Relaxed structures from a DFT study of Ni on Ga's site at the P core of the 90° Shockley partial in GaP (F-43m)

They can include metastable forms and reference structures, such as a clean host or a free molecule. Learned potentials proposed many of the starting structures, and made any amorphous part.

The defect in the dipole's cell (Ga287NiP288, charge +1), relaxed in r2SCAN:
576
Lattice="18.8726 -18.9398 0.0166 21.1277 18.9398 -0.0294 0 0 15.4207" pbc="T T T"
Ga 17.307 -12.218 0.008
P 10.561 -9.873 0.019
P 17.278 -9.853 0.008
Ga 19.506 -9.068 0.007
P 19.542 -6.704 0.009
P 26.155 -6.718 0.004
Ga 28.372 -5.958 0.02
Ga 8.263 -5.907 0.013
Ga 15.095 -5.901 0.004
Ga 21.771 -5.915 0.007
P 21.891 -3.552 0.005
P 28.417 -3.604 0.018
P 34.809 -3.617 -0.001
P 8.178 -3.538 0.008
P 15.214 -3.535 0.002
Ga 3.654 -2.771 0.003
Ga 17.489 -2.752 0.007
Ga 24.124 -2.756 0.001
P 3.327 -0.406 0.026
P 17.807 -0.4 0.014
Ga 7.585 0.419 0.043
Ga 20.055 0.404 -0.005
P 27.16 2.683 -0.012
P 34.091 2.733 0.001
P 20.34 2.759 0.003
P 13.824 2.894 0.004
Ga 16.02 3.622 0.008
Ga 22.591 3.552 0.002
P 29.457 5.8 0.05
P 22.69 5.914 0.001
P 16.078 5.963 0.012
Ga 11.682 6.737 -0.013
Ga 18.288 6.731 0.002
Ga 24.937 6.681 0.009
Ga 31.683 6.667 0.005
P 11.671 9.069 -0.005
P 18.297 9.083 0.005
P 24.96 9.053 -0.001
Ga 13.878 9.841 0.031
Ga 27.198 9.837 0.009
Ga 20.509 9.868 -0.005
P 20.462 12.23 -0.012
P 27.165 12.213 -0.01
Ga 16.036 12.974 -0.002
Ga 22.678 13.012 -0.016
Ga 18.107 16.16 -0.022
Ga 29.495 3.375 0.15
P 13.841 12.186 0.074
Ga 30.603 -2.793 0.228
Ga 13.394 0.598 0.237
P 31.076 -0.447 0.745
Ga 11.159 0.622 1.288
P 33.208 -0.536 1.633
P 11.761 -3.429 1.805
P 10.569 2.857 1.828
P 16.332 -16.166 1.927
Ga 18.544 -15.369 1.931
P 18.433 -13.011 1.932
P 25.05 -12.981 1.918
Ga 13.917 -12.254 1.938
Ga 20.645 -12.222 1.931
P 13.913 -9.865 1.933
P 20.612 -9.864 1.931
P 27.221 -9.848 1.921
Ga 9.441 -9.052 1.949
Ga 16.154 -9.067 1.938
Ga 22.825 -9.072 1.932
Ga 29.441 -9.12 1.934
P 29.425 -6.791 1.94
P 9.45 -6.65 1.935
P 16.192 -6.693 1.943
P 22.851 -6.719 1.932
Ga 18.44 -5.912 1.938
Ga 25.066 -5.944 1.93
Ga 11.705 -5.828 1.881
P 25.144 -3.595 1.926
P 4.817 -3.549 1.94
P 18.564 -3.546 1.943
Ga 33.69 -2.854 1.917
Ga 27.348 -2.834 1.942
Ga 14.116 -2.704 1.914
Ga 20.816 -2.749 1.93
P 27.879 -0.55 1.905
P 21.139 -0.397 1.912
Ga 23.416 0.394 1.862
Ga 37.75 0.415 1.883
P 23.713 2.747 1.914
P 4.08 2.765 1.917
P 17.043 2.767 1.936
Ga 32.828 3.427 1.934
Ga 26.013 3.486 1.923
Ga 6.243 3.616 1.884
Ga 19.266 3.559 1.934
Ga 12.734 3.7 1.902
P 32.81 5.835 1.918
P 19.364 5.92 1.93
P 26.07 5.869 1.925
P 12.773 6.019 1.93
Ga 14.99 6.741 1.938
Ga 21.589 6.71 1.928
Ga 8.371 6.761 1.882
P 28.341 9.037 1.934
P 21.615 9.075 1.924
Ga 17.19 9.862 1.932
Ga 23.843 9.857 1.923
P 17.143 12.215 1.929
P 23.808 12.227 1.915
Ga 19.342 13.009 1.917
Ga 26.037 13.019 1.918
P 19.227 15.369 1.902
Ga 21.421 16.168 1.896
P 21.117 18.532 1.886
Ga 31.608 -6 2.034
Ga 7.047 -2.728 1.968
P 14.595 -0.38 2.001
Ga 4.418 0.411 1.958
Ga 16.813 0.407 1.97
Ga 28.331 6.636 1.964
P 14.985 9.081 1.953
P 6.712 -0.362 2.057
P 30.61 2.445 2.084
P 31.537 -3.659 2.161
Ni 29.878 0.312 2.373
P 11.216 -0.342 3.532
P 36.586 -0.404 3.749
Ga 26.66 0.329 3.723
Ga 34.269 0.396 3.697
P 12.811 -6.638 3.837
Ga 24.113 -2.769 3.848
Ga 10.712 -2.667 3.778
P 3.303 -0.416 3.846
P 24.412 -0.42 3.811
Ga 1.066 0.405 3.831
P 34.069 2.746 3.833
P 13.741 2.783 3.821
P 7.319 2.9 3.836
Ga 22.606 3.547 3.843
Ga 36.306 3.552 3.823
Ga 9.512 3.686 3.766
P 22.702 5.915 3.848
P 9.476 6.014 3.802
Ga 24.95 6.69 3.846
Ga 31.68 6.655 3.847
P 24.979 9.07 3.845
P 20.454 12.217 3.843
P 27.215 12.265 3.84
Ga 22.668 13.002 3.839
P 22.549 15.365 3.826
Ga 18.104 16.182 3.815
P 19.656 -16.174 3.858
Ga 21.853 -15.368 3.86
P 15.076 -13.022 3.86
P 21.75 -13.016 3.859
Ga 17.304 -12.227 3.859
Ga 23.949 -12.22 3.856
P 10.561 -9.881 3.87
P 17.279 -9.862 3.86
P 23.913 -9.873 3.858
Ga 19.507 -9.074 3.86
Ga 26.118 -9.097 3.853
Ga 12.791 -9.037 3.853
P 26.12 -6.762 3.86
P 19.543 -6.712 3.861
Ga 28.341 -6.065 3.87
Ga 15.078 -5.878 3.869
Ga 21.77 -5.918 3.858
Ga 8.33 -5.815 3.866
P 28.327 -3.753 3.857
P 21.885 -3.559 3.857
P 34.811 -3.586 3.851
P 15.172 -3.504 3.881
P 8.342 -3.394 3.863
Ga 3.63 -2.78 3.856
Ga 17.468 -2.739 3.87
P 17.816 -0.389 3.921
Ga 13.486 0.419 3.904
Ga 20.082 0.403 3.869
P 27.111 2.671 3.865
P 20.354 2.76 3.855
Ga 29.467 3.357 3.941
Ga 15.963 3.561 3.857
P 29.449 5.792 3.896
P 16.048 5.92 3.864
Ga 18.265 6.703 3.857
Ga 11.684 6.768 3.855
P 11.668 9.097 3.86
P 18.285 9.061 3.855
Ga 13.884 9.839 3.883
Ga 20.498 9.855 3.851
Ga 27.221 9.869 3.852
P 13.853 12.176 3.916
Ga 16.035 12.995 3.854
Ga 7.639 0.597 4.016
Ga 30.407 -2.789 4.077
P 29.811 -0.467 4.541
Ga 10.071 0.62 5.306
P 27.795 -0.613 5.547
P 33.403 -0.451 5.682
Ga 37.718 0.404 5.69
P 10.532 2.875 5.702
Ga 8.377 6.753 5.744
P 19.222 15.375 5.746
Ga 21.419 16.172 5.75
P 21.115 18.537 5.72
P 16.313 -16.174 5.782
Ga 18.532 -15.378 5.786
P 18.425 -13.017 5.789
P 25.051 -12.978 5.792
Ga 13.948 -12.217 5.787
Ga 20.64 -12.227 5.789
P 20.607 -9.868 5.79
P 13.927 -9.841 5.779
P 27.224 -9.849 5.779
Ga 9.44 -9.056 5.795
Ga 16.167 -9.06 5.786
Ga 22.82 -9.077 5.785
Ga 29.439 -9.101 5.806
P 29.428 -6.771 5.814
P 9.447 -6.654 5.794
P 16.203 -6.693 5.785
P 22.843 -6.724 5.788
Ga 25.058 -5.957 5.787
Ga 18.448 -5.912 5.788
Ga 11.7 -5.833 5.78
P 4.803 -3.568 5.776
P 18.572 -3.55 5.788
P 25.126 -3.61 5.787
P 11.749 -3.431 5.776
Ga 27.338 -2.91 5.77
Ga 20.823 -2.753 5.785
Ga 33.714 -2.809 5.778
Ga 7.028 -2.745 5.772
Ga 14.075 -2.68 5.825
P 6.543 -0.402 5.83
P 21.15 -0.402 5.79
Ga 4.32 0.413 5.777
Ga 16.673 0.413 5.837
Ga 23.397 0.405 5.758
P 4.079 2.772 5.769
P 17.026 2.764 5.789
P 23.695 2.757 5.777
Ga 19.261 3.55 5.779
Ga 25.975 3.52 5.757
Ga 32.927 3.536 5.797
Ga 6.25 3.62 5.79
Ga 12.758 3.609 5.763
P 19.361 5.914 5.782
P 26.056 5.892 5.778
P 32.849 5.906 5.776
P 12.759 5.955 5.771
Ga 14.974 6.72 5.792
Ga 21.589 6.701 5.775
Ga 28.316 6.653 5.796
P 28.336 9.048 5.782
P 14.977 9.066 5.806
P 21.614 9.067 5.776
Ga 17.187 9.848 5.78
Ga 23.843 9.847 5.772
P 17.145 12.2 5.771
P 23.804 12.216 5.765
Ga 19.34 13.012 5.767
Ga 26.031 13.005 5.762
Ga 31.621 -5.994 5.853
P 31.572 -3.648 5.917
P 14.36 -0.322 5.943
P 30.703 2.697 5.929
Ga 31.233 0.382 6.198
P 9.768 -0.395 7.425
Ga 10.407 -2.705 7.625
P 24.535 -0.409 7.641
Ga 26.848 0.375 7.575
Ga 34.522 0.376 7.56
Ga 9.493 3.667 7.647
P 19.654 -16.177 7.712
Ga 21.852 -15.373 7.715
P 15.077 -13.011 7.718
P 21.756 -13.014 7.715
Ga 17.306 -12.22 7.719
Ga 23.949 -12.19 7.711
P 10.561 -9.868 7.728
P 17.277 -9.854 7.718
P 23.925 -9.843 7.713
Ga 12.799 -9.055 7.71
Ga 19.506 -9.068 7.717
Ga 26.138 -9.064 7.707
P 12.835 -6.671 7.692
P 19.542 -6.704 7.72
P 26.157 -6.715 7.716
Ga 28.374 -5.956 7.736
Ga 8.263 -5.907 7.721
Ga 15.095 -5.9 7.714
Ga 21.771 -5.913 7.716
P 28.434 -3.596 7.732
P 34.821 -3.634 7.691
P 8.177 -3.538 7.718
P 15.214 -3.535 7.713
P 21.89 -3.55 7.716
Ga 3.653 -2.773 7.712
Ga 17.489 -2.752 7.717
Ga 24.123 -2.754 7.707
P 3.328 -0.408 7.735
P 17.809 -0.4 7.723
P 36.735 -0.418 7.651
Ga 1.06 0.4 7.699
Ga 20.058 0.405 7.701
P 27.118 2.722 7.679
P 34.088 2.718 7.71
P 7.345 2.786 7.693
P 20.34 2.759 7.711
P 13.825 2.894 7.714
Ga 16.021 3.624 7.718
Ga 22.591 3.552 7.702
Ga 36.309 3.565 7.694
P 22.691 5.914 7.708
P 29.437 5.853 7.74
P 9.468 5.995 7.667
P 16.078 5.965 7.72
Ga 11.683 6.736 7.696
Ga 18.289 6.731 7.711
Ga 24.937 6.683 7.707
Ga 31.681 6.674 7.705
P 11.672 9.066 7.704
P 18.296 9.084 7.711
P 24.96 9.054 7.705
Ga 13.877 9.843 7.733
Ga 27.198 9.836 7.71
Ga 20.51 9.867 7.704
P 20.461 12.229 7.696
P 27.165 12.213 7.697
Ga 16.043 12.961 7.699
Ga 22.678 13.011 7.693
P 22.564 15.375 7.679
Ga 18.114 16.155 7.681
Ga 7.585 0.418 7.754
Ga 29.426 3.462 7.789
P 13.841 12.189 7.766
Ga 30.653 -2.877 7.927
Ga 13.396 0.597 7.947
P 31.257 -0.592 8.449
Ga 11.161 0.622 8.998
P 33.325 -0.593 9.348
P 11.762 -3.427 9.516
P 10.57 2.856 9.538
P 16.333 -16.169 9.638
Ga 18.546 -15.369 9.642
P 18.433 -13.011 9.643
P 25.05 -12.982 9.629
Ga 13.914 -12.256 9.647
Ga 20.647 -12.22 9.641
P 13.91 -9.866 9.643
P 20.614 -9.862 9.642
P 27.221 -9.851 9.632
Ga 16.153 -9.069 9.648
Ga 22.827 -9.067 9.642
Ga 29.442 -9.128 9.644
P 29.431 -6.8 9.649
P 22.855 -6.711 9.642
P 9.45 -6.647 9.645
Ga 18.44 -5.912 9.648
Ga 25.071 -5.933 9.64
Ga 11.705 -5.826 9.591
P 4.816 -3.552 9.65
P 25.161 -3.575 9.635
Ga 33.745 -2.913 9.637
Ga 27.377 -2.822 9.65
Ga 14.117 -2.703 9.625
Ga 20.814 -2.749 9.64
P 27.696 -0.464 9.579
P 21.135 -0.396 9.625
Ga 23.406 0.401 9.574
Ga 37.758 0.412 9.591
P 4.08 2.763 9.627
P 17.046 2.769 9.647
P 23.704 2.753 9.626
Ga 32.84 3.427 9.637
Ga 25.99 3.509 9.631
Ga 6.244 3.615 9.594
Ga 19.27 3.56 9.645
Ga 12.735 3.7 9.612
P 32.798 5.834 9.626
P 19.365 5.921 9.641
P 26.061 5.885 9.636
P 12.774 6.018 9.64
Ga 14.99 6.743 9.647
Ga 21.592 6.708 9.639
Ga 8.371 6.758 9.592
P 21.615 9.074 9.635
P 28.337 9.053 9.644
Ga 17.192 9.859 9.642
Ga 23.845 9.854 9.634
P 17.144 12.21 9.638
P 23.808 12.224 9.626
Ga 19.344 13.006 9.626
Ga 26.037 13.015 9.628
P 19.229 15.365 9.61
Ga 21.423 16.165 9.606
P 21.123 18.53 9.596
Ga 9.441 -9.048 9.659
P 16.191 -6.694 9.653
Ga 31.626 -6.041 9.748
P 18.562 -3.546 9.654
Ga 7.046 -2.73 9.678
P 14.599 -0.379 9.712
Ga 4.416 0.409 9.669
Ga 16.817 0.408 9.682
Ga 28.317 6.66 9.671
P 14.984 9.084 9.66
P 6.71 -0.363 9.768
P 30.495 2.65 9.771
P 31.581 -3.708 9.876
Ga 29.853 0.359 10.078
P 11.217 -0.342 11.242
Ga 34.297 0.388 11.418
P 12.812 -6.636 11.547
Ga 10.712 -2.667 11.488
P 24.39 -0.411 11.539
P 36.602 -0.41 11.462
Ga 1.063 0.403 11.546
Ga 26.604 0.375 11.467
P 34.061 2.738 11.541
P 13.742 2.784 11.532
P 7.319 2.898 11.546
Ga 36.304 3.552 11.529
Ga 9.512 3.684 11.476
P 9.476 6.011 11.513
P 22.548 15.364 11.539
Ga 18.117 16.174 11.532
P 19.657 -16.176 11.569
Ga 21.853 -15.369 11.57
P 15.073 -13.023 11.569
P 21.749 -13.017 11.569
Ga 17.304 -12.228 11.569
Ga 23.948 -12.222 11.565
P 10.561 -9.875 11.581
P 17.279 -9.862 11.57
P 23.911 -9.874 11.568
Ga 19.507 -9.074 11.57
Ga 26.116 -9.102 11.562
Ga 12.792 -9.034 11.564
P 26.115 -6.767 11.568
P 19.544 -6.711 11.571
Ga 28.335 -6.082 11.574
Ga 15.079 -5.877 11.579
Ga 21.77 -5.916 11.569
Ga 8.329 -5.815 11.578
P 28.326 -3.767 11.562
P 21.885 -3.556 11.566
P 34.832 -3.611 11.584
P 15.173 -3.503 11.591
P 8.341 -3.394 11.574
Ga 3.629 -2.782 11.568
Ga 24.114 -2.767 11.559
Ga 17.469 -2.738 11.581
P 3.301 -0.418 11.559
P 17.819 -0.388 11.634
Ga 13.487 0.419 11.614
Ga 20.088 0.404 11.587
P 27.085 2.705 11.585
P 20.357 2.761 11.569
Ga 22.608 3.547 11.564
Ga 15.964 3.562 11.568
P 16.048 5.921 11.574
P 22.704 5.915 11.564
P 29.432 5.851 11.624
Ga 18.266 6.704 11.568
Ga 24.951 6.689 11.569
Ga 31.683 6.666 11.564
Ga 11.684 6.764 11.565
P 11.669 9.092 11.571
P 18.284 9.062 11.568
P 24.979 9.069 11.561
Ga 13.888 9.828 11.6
Ga 20.498 9.854 11.563
Ga 27.221 9.868 11.572
P 13.861 12.162 11.642
P 20.453 12.217 11.556
P 27.215 12.264 11.554
Ga 16.045 12.975 11.574
Ga 22.668 13 11.551
Ga 7.638 0.595 11.726
Ga 29.412 3.463 11.691
Ga 30.442 -2.913 11.806
P 29.874 -0.612 12.338
Ga 10.071 0.62 13.016
P 27.812 -0.613 13.229
P 33.414 -0.456 13.391
Ga 37.71 0.402 13.413
P 10.532 2.874 13.412
P 21.11 18.537 13.437
P 16.311 -16.174 13.489
Ga 18.531 -15.378 13.494
P 18.424 -13.018 13.499
P 25.051 -12.979 13.501
Ga 13.949 -12.216 13.498
Ga 20.639 -12.228 13.498
P 20.607 -9.868 13.5
P 27.224 -9.851 13.489
P 13.927 -9.84 13.489
Ga 9.44 -9.056 13.511
Ga 16.167 -9.059 13.497
Ga 22.819 -9.077 13.495
Ga 29.44 -9.104 13.515
P 29.43 -6.774 13.521
P 9.447 -6.654 13.506
P 16.204 -6.692 13.495
P 22.842 -6.724 13.498
Ga 25.058 -5.959 13.497
Ga 18.449 -5.912 13.498
Ga 11.7 -5.833 13.491
P 4.803 -3.568 13.488
P 25.125 -3.609 13.494
P 18.573 -3.55 13.498
P 11.749 -3.431 13.486
Ga 27.338 -2.918 13.474
Ga 20.824 -2.752 13.497
Ga 33.716 -2.816 13.494
Ga 7.028 -2.745 13.483
Ga 14.075 -2.68 13.536
P 6.543 -0.402 13.541
P 21.156 -0.401 13.511
Ga 4.319 0.412 13.488
Ga 16.673 0.414 13.548
Ga 23.407 0.405 13.503
P 4.079 2.771 13.48
P 17.025 2.765 13.499
P 23.7 2.756 13.502
Ga 25.982 3.513 13.513
Ga 32.929 3.54 13.509
Ga 6.25 3.62 13.5
Ga 12.758 3.609 13.474
Ga 19.261 3.55 13.492
P 19.361 5.915 13.494
P 26.059 5.886 13.506
P 32.849 5.908 13.488
P 12.759 5.954 13.483
Ga 14.974 6.717 13.505
Ga 21.589 6.702 13.49
Ga 28.316 6.653 13.548
Ga 8.377 6.752 13.453
P 28.336 9.048 13.508
P 14.979 9.062 13.524
P 21.613 9.067 13.488
Ga 17.188 9.846 13.497
Ga 23.843 9.846 13.487
P 17.146 12.198 13.496
P 23.803 12.216 13.477
Ga 19.341 13.011 13.482
Ga 26.031 13.005 13.476
P 19.223 15.375 13.468
Ga 21.42 16.172 13.465
Ga 31.627 -6.007 13.583
P 30.698 2.707 13.615
P 31.581 -3.664 13.677
P 14.36 -0.322 13.654
Ga 31.274 0.416 13.921
P 9.768 -0.396 15.135
Ga 10.407 -2.706 15.335
Ga 34.488 0.387 15.293
P 19.652 -16.176 15.422
Ga 21.851 -15.373 15.424
P 15.079 -13.009 15.428
P 21.755 -13.015 15.425
Ga 23.948 -12.191 15.421
P 23.924 -9.844 15.423
Ga 12.799 -9.058 15.422
Ga 26.137 -9.065 15.416
P 12.835 -6.672 15.402
P 24.579 -0.421 15.368
P 36.709 -0.415 15.374
Ga 26.943 0.322 15.367
Ga 1.058 0.401 15.412
P 7.345 2.786 15.404
Ga 36.31 3.567 15.4
Ga 9.493 3.668 15.358
P 9.468 5.995 15.378
P 22.565 15.377 15.392
